DFT results

DFT (r2SCAN) gives C2MoTa (space group P-3m1) a formation energy of -0.14 eV atom⁻¹. DFT (PBEsol) predicts that AlGa2PSb2 (space group I-4m2) has a formation energy of -0.14 eV atom⁻¹.